When Na3LuBr6 [R3] is calculated with r2SCAN, the lowest Γ-point phonon frequency excluding acoustic modes (imaginary reported as negative) is 49.84 cm-1.
When tetraarsenic triselenide [No. 166] (under 4.5 GPa pressure) is calculated with vdW-DF3-opt1, the calculated energy band gap is 0.00 eV.